{"compound": "tetragonal Cd2CuGaS4", "space_group": "I-42m", "system": "uniaxial strain ∥ [001]: -1.5%, transverse dimensions constant", "method": "HSE", "mean NN distance [angstrom]": 2.357, "minimum first-shell coordination distance d_min of S [angstrom]": 2.291, "first-shell S bond distance (max.) [angstrom]": 2.520}
{"compound": "orthorhombic Mo3Nb3W2", "space_group": "Immm", "method": "GGA-PBEsol", "K_0 [GPa]": 253}